First-principles data

At the r2SCAN+rVV10 level, initially clean Cu(111) after adsorption of 13.7 Br atoms per nm² (0.66 nm² supercell) (remark: a rebuilt layer, which a real surface needn't reach; this method missed its lab check on level shifts) shows a surface work function of 6.09 eV and a work function change relative to the unmodified surface of 1.14 eV. According to RPBE//rev-vdW-DF2, the reaction Ti(CH3)CpCl2* + H* → TiCpCl2* + CH4* on Al-terminated Al3Ti(110) (remark: the barrier may be far too high, as the path may not begin at the reactant's lowest pose) has an activation energy E_a (reference: reactants adsorbed separately) of 0.64 eV. At the r2SCAN level, Si on C's site next to vanadium (V, which isn't a vacancy) on Si's site in 4H-SiC [P63mc] (4H polytype, charge +2, Cs symmetry, local vibrational mode: the highest of 5, mainly a stretch of C-Si) (remark: may lie within the host's longitudinal optical band) shows a squared amplitude of the normalized mass-weighted eigenvector on a C atom 1.77 Å from the defect Si of 0.59, a fractional contribution of the defect's silicon atom to the kinetic energy of the mode of 0.23 and an angle of the mode eigenvector to the crystallographic c axis at the defect's silicon atom of 72 degrees. According to r2SCAN+rVV10, monomeric trimethylaluminum on bare NiO(100) (adsorbed without dissociation, 0.73/nm²) (remark: no Hubbard U) has an E_def(surface) of 0.27 eV, an energy cost of distorting the adsorbate from its free geometry to its adsorbed geometry of 0.79 eV, an E_int between the deformed adsorbate and surface of -3.43 eV and a nonlocal correlation contribution to the adsorption energy (dispersion) of -0.50 eV. According to r2SCAN on r2SCAN+rVV10 geometries, an unsupported (111) nanosheet comprising 5 cationic layers of orthorhombic Pbcn-ZrO2 (indices for (a, b, c) = (5.0, 5.6, 5.2) Å, 2 H2O(ads) per 48 Å² on each side) (remark: the same calculation in r2SCAN+rVV10 missed its lab check; the Pbcn crystal isn't quite a minimum; it may have no barrier to the lower form; only metastable) has an E_surf (mean of both faces, relative to the crystal and free H2O at 0 K) of 0.23 J/m² and an E_ads per H2O on the clean slab (negative if exothermic) of -1.645 eV. At the r2SCAN level, an O atom (bonded to 1 In and 3 Ga; to 1 In and 2 Ga without the defect; 2.65 Å from the defect) at an O vacancy (charge 0; the missing O was bonded to 1 Ga and 2 Zn; nearest metals Ga at 1.5 Å, Zn at 1.7 Å, Zn at 1.9 Å, Ga at 2.7 Å and Ga at 2.7 Å) in amorphous InGaZnO4 (cooled at 270 K/ps) (remark: such values missed their lab check; a learned potential made the glass; includes a lasting rearrangement of the glass) shows a C_Q(¹⁷O) of 1.72 MHz and an asymmetry parameter of the nuclear quadrupole interaction of 0.65. According to HSE06, a vacancy–O defect pair (V_N–O_N) in β-Si3N4 (charge -1, spin 1/2, on the N site with 3 Si at a mean 1.73 Å and the N site with 3 Si at a mean 1.74 Å, about Cs symmetry, nucleus: N with 3 Si at 1.72 to 1.78 Å, 3.28 Å from the atom with the most spin, mean of 2 alike) has a ¹⁴N HFC principal value A_ii (lowest in magnitude) of 6.06 MHz, a ¹⁴N A-tensor eigenvalue of intermediate magnitude of 6.12 MHz, a largest-magnitude principal component of the nitrogen-14 hyperfine interaction of 9.28 MHz and a core-polarization contribution to the ¹⁴N isotropic hyperfine coupling constant of -0.79 MHz. According to r2SCAN+rVV10//rev-vdW-DF2, CH3CH2CH2CH2(ads) → CH3CH2CH2CH(ads) + H(ads) on the Rh(211) surface (remark: not checked against measurements; the slab's lower magnetic state isn't used) has an energy change of the surface reaction, each species adsorbed on its own of -0.22 eV. According to a collision-limit estimate on ωB97M-V//PBE0-D3(BJ), the gas-phase reaction B2H6 → 2 BH3 (remark: not checked against measurements) has an upper limit of log10 k∞ (k∞ in s⁻¹) at 200 °C of -0.8, an upper limit of log10 k∞ (k∞ in s⁻¹) at 300 °C of 2.3 and an upper limit of log10 k∞ (k∞ in s⁻¹) at 400 °C of 4.6. According to PBEsol, non-polar orthorhombic (Pbcn) HfO2 with La on 6.25% of the cation sites and compensating vacancies on 1.56% of the O sites, with the dopants filling adjacent cation planes in turn, normal to the polar phase's c axis (Hf30La2O63 supercell, zero stress) (remark: not checked against measurements) has a shortest axis of the pseudocubic unit cell of 4.965 Å, an intermediate pseudocubic lattice parameter of 5.209 Å and a longest pseudocubic lattice constant of 5.667 Å. At the transition-state theory on optB88-vdW//r2SCAN+rVV10 level, hexanethiol adsorbed on clean TiN(100) (surface cell area 1.16 nm²) (remark: not checked against measurements; crowded by its periodic images) shows a molecular desorption activation energy from the local Arrhenius slope at 250 °C of 1.24 eV, a log10[k_des,mol (s⁻¹)] at 150 °C of 3.8, a log10[k_des,mol (s⁻¹)] at 250 °C of 6.6, a log10[k_des,mol (s⁻¹)] at 350 °C of 8.5 and a log10[k_des,mol (s⁻¹)] at 450 °C of 9.8. At the r2SCAN level, a H–Mg defect pair (H_i–Mg_Hf) in monoclinic HfO2 (ground-state configuration in each charge state) (remark: the pair may not be bound; not checked against measurements) shows a ΔV_rel (q = -3, E_F = E_V) of 8.8 Å³, a relaxation volume ΔV_rel of the -3 charge state, Fermi energy at the conduction band edge of 6.1 Å³, a strain derivative of the defect formation energy, dE_f/dε, for biaxial tension in the (001) plane, q = -3, E_F at the VBM of -148 meV/% and a dE_f/dε (uniaxial stress ∥ [100], tensile ε > 0, q = -3, E_F = E_VBM) of -194 meV/%. According to transition-state theory on RPBE//r2SCAN+rVV10, the etch step (*Ge)2(*GeH)SiF + HF(g) → (*Ge)(*GeH)SiF2 + *GeH (HF breaking the Si-Ge back bond) on Si0.5Ge0.5(100)-(2×1), with one H on each dimer atom (at the Si that starts bonded to F at 1.61, Ge at 2.38, Ge at 2.39 and Ge at 2.45 Å, whose 2.39 Å bond breaks, 1.22 nm² cell) (remark: r2SCAN+rVV10 missed its lab check on barriers; one random arrangement of the alloy) has a log10 of the forward rate per vacant site (s⁻¹) from the gas at a reactant partial pressure of 1 Torr and 25 °C of -20.3, a log10 of the forward rate per vacant site (s⁻¹) from the gas at a reactant partial pressure of 1 Torr and 250 °C of -10.3 and a log10 of the forward rate per vacant site (s⁻¹) from the gas at a reactant partial pressure of 1 Torr and 600 °C of -4.9. At the harmonic transition-state theory on RPBE//rev-vdW-DF2 level, the reaction Ru(tmm)(CO)3* → Ru(CH2C(CH)CH2)(CO)3* + H* on Ru(0001) precovered with 10.1 O per nm² (1.59 nm² cell, tmm: trimethylenemethane) (remark: may be too fast, as any rise to the separated fragments isn't counted) shows a log10(s_r) at 300 °C, with s_r the reactive sticking coefficient without blocking by the layer of -25.8. According to DD-PBE0 on HSE06 geometries, a B monovacancy in zincblende BN (charge state 0, total spin 3/2, approximate point group Td (-43m)) has a total boron spin population of -0.04 electrons and a total nitrogen spin population of 3.04 electrons. At the r2SCAN+rVV10 level, the reaction N2H4 → NHNH2* + H* (dissociative adsorption) on Mo(110) clean surface (1.12 nm² supercell) (remark: this method missed its lab check on barriers) shows a forward reaction barrier from the adsorbed state of 0.60 eV, a transition state energy with respect to the isolated reactants of -1.29 eV and a barrier for the reverse reaction of 1.92 eV. At the r2SCAN with a full core hole level, a random O atom in amorphous In-Ga-Zn oxide (In:Ga:Zn = 2:2:1) (defect-free) (remark: such values missed their lab check; a learned potential made the glass) shows an onset energy E_onset of the O K absorption edge at 0.25 Mb (average of 32 site values, 1 eV broadening, calibrated against the measured ZnO peak) of 531.86 eV, an O K-edge XANES onset energy (minimum across 32 sites, 0.25 Mb cross-section criterion, 1 eV broadening, energy scale aligned with the measured ZnO peak) of 530.84 eV, an O K-edge XANES onset energy (maximum across 32 sites, 0.25 Mb cross-section criterion, 1 eV broadening, energy scale aligned with the measured ZnO peak) of 533.35 eV, a 1σ(E_onset) for O K-edge absorption over 32 sites of 0.51 eV, an O K-edge absorption onset averaged over the 7 sites bonded to 2 In and 1 Ga (0.25 Mb threshold, 1 eV broadening, calibrated to the measured ZnO peak) of 531.77 eV and an O K-edge absorption onset averaged over the 3 sites bonded to 3 In and 1 Zn (0.25 Mb threshold, 1 eV broadening, calibrated to the measured ZnO peak) of 531.81 eV. At the PBEsol on rescaled r2SCAN geometries level, F trapped at a vacancy of Ir in IrAl [Pm-3m] (F coordinated by 6 Al, vacancy formation energy included, F referenced to F2 gas and removed Ir to elemental Ir) (remark: not checked against measurements; the real crystal is probably full of vacancies, unlike this ideal one) shows an energy of solution ΔE_sol (ZPE not included) of -0.96 eV and an energy of dissolution (r2SCAN ZPVE included) of -0.96 eV. At the optB86b-vdW on r2SCAN geometries level, Co substituting for N in TiAlN2 [I41/amd] (ordered phase of the alloy) (remark: not checked against measurements) shows an E_sol(Co) vs. bulk Co and N2 of 7.10 eV. At the r2SCAN+rVV10//rev-vdW-DF2 level, the reaction Al(N(CH3)2)2(iPr-amd)* → Al(N(CH3)2)(iPr-amd)* + N(CH3)2* on Al-terminated θ-CuAl2(001) (iPr-amd: N,N'-diisopropylacetamidinate) (remark: the same calculation in rev-vdW-DF2 missed its lab check) shows a transition-state energy relative to the adsorbed reactant of 0.92 eV and a TS energy vs. gas-phase reactant of -1.51 eV. At the transition-state theory on HSE06-D3(BJ)//r2SCAN+rVV10 level, the etch step (*NH)(*O)2SiF + HF(g) → (*NH)(*O)SiF2 + *OH (HF breaking the Si-O back bond; NH in place of one of the site's O neighbours) on α-cristobalite SiO2(101) at a single-silanol coverage of 4.9 groups/nm² (cell area 1.63 nm²) (remark: r2SCAN+rVV10 missed its lab check on barriers) shows a log10 of the forward rate per vacant site (s⁻¹) from the gas at a reactant partial pressure of 1 Torr and 25 °C of -13.7, a log10 of the forward rate per vacant site (s⁻¹) from the gas at a reactant partial pressure of 1 Torr and 250 °C of -6.9, a log10 of the forward rate per vacant site (s⁻¹) from the gas at a reactant partial pressure of 1 Torr and 600 °C of -3.2, a log₁₀ of the surface reaction rate constant k (s⁻¹) from the adsorbed state at 25 °C of -13.6, a log₁₀ of the surface reaction rate constant k (s⁻¹) from the adsorbed state at 250 °C of -2.6 and a log₁₀ of the surface reaction rate constant k (s⁻¹) from the adsorbed state at 600 °C of 3.2. At the RPBE//rev-vdW-DF2 level, decomposition of adsorbed CHCCCHCHC to adsorbed CCHCHC and adsorbed CHC on Ir(211) with 5.5 preadsorbed O atoms per nm² (supercell area of 1.09 nm²) (remark: the barrier may be far too high, as the top wasn't joined to the reactant; no saddle, as the path falls straight to the products) shows a barrier along the proposed path, relative to the adsorbed reactant of 1.38 eV and a ΔE from the separately adsorbed products to the top of the proposed path of 2.04 eV. At the ωB97X-D3(BJ) level, gaseous SeH(OMe)⁻ (doublet, anion of: hydrido(methoxo)selenium) shows a Hirshfeld charge of the selenium atom of -0.45 e, a Hirshfeld atomic charge of the terminal H on the Se centre of -0.01 e, a methoxy group Hirshfeld charge q(OMe) of -0.54 e, an unpaired spin population on selenium from Hirshfeld analysis of 0.57, a net Hirshfeld spin population at the lone H ligand of the central Se of 0.01 and a Hirshfeld ρ_spin(OCH₃) of 0.42. According to RPBE-D3//r2SCAN+rVV10, Si(100)-(2×1) with one H on each dimer atom and adsorbed Cr(CO)6 (adsorbed without dissociation, 0.85/nm²) (remark: not checked against measurements) has an E_ad (negative values indicate attraction to the surface) of -0.38 eV.